HSE predicts that zinc sulphide (ZnS) in P6_3mc (under 10 GPa) has a calculated smallest direct gap of 3.844 eV. Experiment gives ZnS (sphalerite, F-43m) at ambient pressure a band gap of 3.6 eV (at Γ).
HSE gives Li3AsSe4 in P-43m a cell volume per atom of 24 Å³ per atom.
v2-sregTM gives CaMnAsH in P4/nmm (at 10 GPa) a net magnetization of 0.4 μB per atom.
HISS gives AuPd2Ta in I4/mmm a K0 of 230 GPa.
rev-vdW-DF2 gives Se2Te2TiZr in P-3m1 a ΔEf of -1.0 eV per atom.
DFT-LDA predicts that Co2Fe2Si in R-3m has a K0 of 247 GPa.
PET-OMat-S (machine-learned potential) gives Zn2SbFe3O8 in R-3m a single-crystal elastic constant C44 of 57.46 GPa, a ν_VRH of 0.302, a longitudinal sound velocity vl (polycrystalline) of 6.278 km s⁻¹, an isotropic aggregate VS of 3.345 km s⁻¹ and a Debye characteristic temperature from elastic data of 489.7 K.
r²SCAN gives LaCe2In2 in Imm2 a net magnetization of 0.4 μB per atom.
GGA-PBEsol predicts that Ba2RuFeS6 in Fm-3m has a ΔEf of -0.9 eV per atom.
HSE predicts that Ba2PbZr3O9 in C2 (+1.2% biaxial strain in the (100) plane) has a calculated band gap Eg of 4.7 eV.
HSE predicts that Ti3MnS6 in R-3 has a calculated band gap Eg of 0.0 eV.
r²SCAN predicts that V3Ru2Fe2 in C2/m (spins parallel) has a calculated band gap Eg of 0.0 eV.